DFT results

Crystal, Symmetry, Functional, Remark, Formation energy from the elements [eV per atom]
LiYAuIn, F-43m, LDA, -, -0.76
Ga2Si2O7, C2/m, PBEsol+D3(BJ), doubtful: it includes the strain energy of another functional's geometry, -2.44
TaCu2, I4/mmm, optPBE-vdW, -, 0.11
GaBr2Cl, P1, r²SCAN, doubtful: it includes the strain energy of another functional's geometry, -1.10